Simulation summary

[CCSD(T)//ωB97X-D3(BJ)] gas-phase electron-impact dissociative ionization CrBr4 + e⁻ → Br⁺ + CrBr3 + 2e⁻ (remark: not checked against measurements; some of this molecule's thresholds have a large triples correction): Eth (thermochemical, 0 K) = 13.71 eV
[B2GP-PLYP-D3(BJ)//ωB97X-D3(BJ)] dipolar dissociation (DD) channel e⁻ + Nb(OH)2 → [OH]⁻ + [Nb(OH)]⁺ + e⁻ (gas phase) (remark: not checked against measurements): Eth (thermochemical, 0 K) = 10.36 eV
[ωB97M-V//ωB97X-D3(BJ)] gas-phase dissociative ionization e⁻ + Ru(PhEt)(dmbd) → Ru(dmbd)⁺ + PhEt + 2 e⁻, PhEt: ethylbenzene, dmbd: 2,3-dimethylbutadiene (remark: not checked against measurements): Eth (thermochemical, 0 K) = 9.15 eV
[r2SCAN-D4//ωB97X-D3(BJ)] formation of the AlCl(OCH2CF3)⁺/Cl⁻ ion pair (cation rearranged) in electron collisions with free AlCl2(OCH2CF3) molecules (remark: not checked against measurements): Eth (thermochemical, 0 K) = 8.12 eV
[B2GP-PLYP-D3(BJ)//ωB97X-D3(BJ)] gas-phase dissociative ionization e⁻ + AsMe2(iPr) → AsMe2 + iPr⁺ + 2 e⁻ (remark: not checked against measurements): Eth (thermochemical, 0 K) = 9.83 eV
[CCSD(T)//ωB97X-D3(BJ)] gas-phase DEA reaction SiCl3 + e⁻ → SiCl2 + Cl⁻ (remark: not checked against measurements): Eth (thermochemical, 0 K) = -0.75 eV
[PBE0-D3(BJ)//ωB97X-D3(BJ)] gas-phase ion-pair formation e⁻ + AlMe2(hfac) → AlMe(hfac)⁺ + CH3⁻ + e⁻, hfac: hexafluoroacetylacetonato (remark: not checked against measurements): Eth (thermochemical, 0 K) = 9.57 eV
[ωB97M-V//ωB97X-D3(BJ)] gas-phase negative ion formation via e⁻ + BCl3(AsH3) → BCl2(AsH3)⁻ + Cl (remark: not checked against measurements): Eth (thermochemical, 0 K) = 3.43 eV
[PBE0-D3(BJ)//ωB97X-D3(BJ)] dissociative electron attachment to gas-phase AlCl3(THF) yielding Cl and AlCl2(THF)⁻ as a loosely bound ion–neutral complex, thf: tetrahydrofuran (remark: not checked against measurements): Eth (thermochemical, 0 K) = 3.83 eV
[PBE0-D3(BJ)//ωB97X-D3(BJ)] gas-phase dissociative ionization e⁻ + Mg(OMe)2 → Mg(OMe) + OCH3⁺ (rearranged) + 2 e⁻ (remark: not checked against measurements): Eth (thermochemical, 0 K) = 11.11 eV
[PBE0-D3(BJ)//ωB97X-D3(BJ)] the gas-phase dissociative ionization e⁻ + CH2SiMe3 → SiMe3 + CH2⁺ + 2 e⁻, parent molecule: trimethylsilylmethyl radical (remark: not checked against measurements): Eth (thermochemical, 0 K) = 14.72 eV
[r2SCAN-D4//ωB97X-D3(BJ)] gas-phase dissociative electron attachment e⁻ + TaF5(NCMe) → TaF4(NCMe)⁻ + F, NCMe: acetonitrile (remark: not checked against measurements): Eth (thermochemical, 0 K) = 4.26 eV
[B2GP-PLYP-D3(BJ)//ωB97X-D3(BJ)] gas-phase dissociative ionization e⁻ + Sn(OtBu)2 → Sn(OtBu) + OtBu⁺ (rearranged) + 2 e⁻ (remark: not checked against measurements): Eth (thermochemical, 0 K) = 9.49 eV
[ωB97M-V//ωB97X-D3(BJ)] gas-phase dissociative ionization e⁻ + Mo(cod)(CO)3 → Mo(cod)(CO)2 + CO⁺ + 2 e⁻, cod: 1,5-cyclooctadiene (remark: not checked against measurements): Eth (thermochemical, 0 K) = 16.03 eV
[ωB97M-V//ωB97X-D3(BJ)] gas-phase negative ion formation via e⁻ + NbO2Cl → NbO2⁻ + Cl (remark: not checked against measurements; spin-contaminated): Eth (thermochemical, 0 K) = 3.03 eV
[r2SCAN-D4//ωB97X-D3(BJ)] fragmentation of gaseous Ru(C2H4) into Ru⁻ and C2H4 upon electron attachment (remark: not checked against measurements; an atom's spin-orbit lowering may be too small): Eth (thermochemical, 0 K) = 0.88 eV
[r2SCAN-D4//ωB97X-D3(BJ)] gas-phase DI channel e⁻ + CH2ClI → 2e⁻ + CHClI⁺ + H: Eth (thermochemical, 0 K) = 11.88 eV
[ωB97M-V//ωB97X-D3(BJ)] H⁻ + Pt channel in DEA to gaseous PtH (remark: not checked against measurements; a ground state's spin is unsure): Eth (thermochemical, 0 K) = 2.67 eV
[B2GP-PLYP-D3(BJ)//ωB97X-D3(BJ)] gas-phase dissociative electron attachment e⁻ + InCpMe → InMe⁻ + Cp (remark: not checked against measurements): Eth (thermochemical, 0 K) = 1.14 eV
[r2SCAN-D4//ωB97X-D3(BJ)] gas-phase dissociative ionization e⁻ + WO2H(OiPr) → WO2(OiPr) + H⁺ + 2 e⁻ (remark: not checked against measurements): Eth (thermochemical, 0 K) = 17.03 eV
[PBE0-D3(BJ)//ωB97X-D3(BJ)] the gas-phase dissociative ionization e⁻ + CH2FCH2 → CH2FCH⁺ (rearranged) + H + 2 e⁻, parent molecule: 2-fluoroethyl radical (remark: not checked against measurements): Eth (thermochemical, 0 K) = 11.51 eV
[PBE0-D3(BJ)//ωB97X-D3(BJ)] gas-phase ion-pair dissociation e⁻ + OsF6 → OsF5⁺ + F⁻ + e⁻ (remark: not checked against measurements): Eth (thermochemical, 0 K) = 11.25 eV
[r2SCAN-D4//ωB97X-D3(BJ)] the gas-phase dissociative electron attachment e⁻ + Ti(NH2)2 → Ti(NH2)⁻ + NH2 (remark: not checked against measurements): Eth (thermochemical, 0 K) = 3.49 eV
[ωB97M-V//ωB97X-D3(BJ)] the gas-phase dissociative ionization e⁻ + IrF3(NH2) → IrF3⁺ + NH2 + 2 e⁻ (remark: not checked against measurements; includes a large, rough spin-orbit shift; a ground state's spin is unsure): Eth (thermochemical, 0 K) = 13.88 eV
[PBE0-D3(BJ)//ωB97X-D3(BJ)] the gas-phase dissociative electron attachment e⁻ + VCl3(SH) → VCl2(SH)⁻ + Cl (remark: not checked against measurements): Eth (thermochemical, 0 K) = 0.56 eV
[r2SCAN-D4//ωB97X-D3(BJ)] gas-phase dissociative ionization e⁻ + SiMe(NCO) → SiMe⁺ + NCO + 2 e⁻ (remark: not checked against measurements): Eth (thermochemical, 0 K) = 11.86 eV
[CCSD(T)//ωB97X-D3(BJ)] the gas-phase dissociative electron attachment e⁻ + IrMeCl → IrMe + Cl⁻ (remark: not checked against measurements; a ground state's spin is unsure): Eth (thermochemical, 0 K) = -0.25 eV
[B2GP-PLYP-D3(BJ)//ωB97X-D3(BJ)] ion-pair production in the gas phase (e + IrCl2(NH2) → NH2⁺ + IrCl2⁻ + e) (remark: not checked against measurements): Eth (thermochemical, 0 K) = 10.88 eV
[CCSD(T)//ωB97X-D3(BJ)] electron-induced dipolar dissociation (DD) of an isolated Mo(CO) molecule into [CO]⁺ and Mo⁻ (remark: not checked against measurements): Eth (thermochemical, 0 K) = 13.60 eV
[r2SCAN-D4//ωB97X-D3(BJ)] the gas-phase dissociative electron attachment e⁻ + GeH2(py) → GeH(py) + H⁻, py: pyridine (remark: not checked against measurements): Eth (thermochemical, 0 K) = 2.00 eV
[PBE0-D3(BJ)//ωB97X-D3(BJ)] gas-phase ion-pair formation e⁻ + Hdmae → CH2NMe2⁺ + CH2OH⁻ + e⁻, parent molecule: 2-dimethylaminoethanol (remark: not checked against measurements): Eth (thermochemical, 0 K) = 9.24 eV
[CCSD(T)//ωB97X-D3(BJ)] gas-phase electron-impact dissociative ionization TaH2 + e⁻ → H⁺ + TaH + 2e⁻ (remark: not checked against measurements; a ground state's spin is unsure): Eth (thermochemical, 0 K) = 16.29 eV